Computed values

## MnKSbI6 in P312, no. 149, (11-20) face, 11.3 Å slab
r²SCAN results
magnetic moment per atom: 0.56 Bohr magnetons per atom